With r2SCAN meta-GGA, we obtain for Mg3In3Sn2 (Pmmm) a Re(ε) at 633 nm of -27 and a dielectric loss factor ε″ at 633 nm wavelength of 23.